Calculated properties

Zr2Hf3N5 in R-3m, +2% biaxial strain in the (0001) plane, other dimensions held by DFT-PBE → mean distance to the closest neighbouring atom 2.300 Å, distance from nitrogen to the closest atom in its first coordination shell 2.284 Å, distance from nitrogen to the furthest atom in its first coordination sphere 2.354 Å
NbZrHf2S8 in P-4m2 by DFT (LDA) (remark: doubtful: it includes the strain energy of another functional's geometry) → formation enthalpy -1.32 eV per atom